Simulation summary

Q: What does DFT (PBEsol) give for Nd2NiO4 in Fmmm?
A: The maximum first-shell bond length around neodymium is 2.710 angstrom.

Task: estimate the SevenNet-l3i5 (machine-learned potential) result for InGaAlN3 in P3m1.
Answer: atomic volume 12.7 Å³/atom